Calculated properties

r2SCAN+rVV10 gives a lone Ir adatom on stepped Os(0001) at the B step (triangular microfacet) an adsorption energy difference between the foot of the step and the terrace (step minus terrace, negative if the step is favored) of -0.741 eV.